First-principles data

KNiIO6 (P312) by r2SCAN+U → shear modulus 33 GPa, Young's modulus 85 GPa
NaMnAs (P4/nmm) by r²SCAN → shear modulus 28 GPa, Young's modulus 69 GPa